Simulation summary

With hybrid DFT (HSE06), we obtain for a (110) film of Hf5In3 (about 11 Å thick ({100} on the underlying cubic axes), with Sn for the outermost In) an E_vac − E_F of 4.01 eV.
With vdW-DF, we obtain for the (110) surface of Ca4LaSe5 (I4/mmm) (8.9 Å film) an E_vac − E_F of 2.31 eV.
With OFR2, we obtain for the (110) surface plane of ordered PdGe0.5Si0.5 (P4mm) (film thickness 19.3 Å) an E_vac − E_F of 4.62 eV.
With WC, we obtain for the (110) surface plane of HgSnBi2 (Fm-3m) (film thickness 10.8 Å) (remark: doubtful) an E_vac − E_F of 4.13 eV.
Calculations on the (10-10) surface of Ca3MnGa3Ge2 (P-62m) (12.0 Å film) with DFT (PBEsol) yield an E_vac − E_F of 3.00 eV.
With hybrid DFT (HSE06), we obtain for a (11-20) film of Sc2Ag2C (about 10 Å thick (on the ordered crystal's own axes), with Lu for the outermost Sc) (remark: doubtful: this k-mesh is coarse for a metal) an E_vac − E_F of 2.83 eV.
With TM, we obtain for the (100) surface plane of Ag2Zn3Ga2 (C2/m) (film thickness 17.3 Å) an E_vac − E_F of 4.31 eV.
With DFT (PBEsol), we obtain for the (010) surface of YRhGa (Pnma) (8.5 Å film) an E_vac − E_F of 3.80 eV.
With DFT (r2SCAN), we obtain for the (110) surface plane of Ca5Pd4Ag (P4/mmm) (film thickness 5.0 Å) an E_vac − E_F of 2.77 eV.
Calculations on the (101) surface plane of NbPd (P4/mmm) (film thickness 13.8 Å) with DFT (r2SCAN) yield an E_vac − E_F of 4.64 eV.
With DFT (r2SCAN), we obtain for the (100) surface plane of PdAu2Al6 (Immm) (film thickness 4.2 Å) an E_vac − E_F of 4.65 eV.
Calculations on the (110) surface plane of CrAl4 (I4/m) (film thickness 9.1 Å) with DFT (r2SCAN) (remark: doubtful) yield an E_vac − E_F of 4.24 eV.
With AM05, we obtain for the (100) surface plane of YNbN2 (Pnma) (film thickness 14.0 Å) an E_vac − E_F of 3.29 eV.
Calculations on a (100)-oriented slab of SrMnRhGe2 (approximately 8 Å thick, with Ti on the outermost Mn sites) with DFT (r2SCAN) (remark: doubtful) yield an E_vac − E_F of 3.82 eV.
Calculations on the (100) surface plane of Fe4Ni5 (I4/mmm) (film thickness 15.0 Å) with DFT (PBEsol) yield an E_vac − E_F of 4.49 eV.
Calculations on the (11-20) surface plane of AgZnGa (P3m1) (film thickness 7.3 Å) with DFT (LDA) yield an E_vac − E_F of 4.29 eV.